Simulation summary

Crystal & Symmetry & Functional & G-modulus [GPa] & Young's modulus [GPa] \\
\hline
Ag24 Al1 F48 Gd1 Rh6 & P1 & r²SCAN & 10 & 29 \\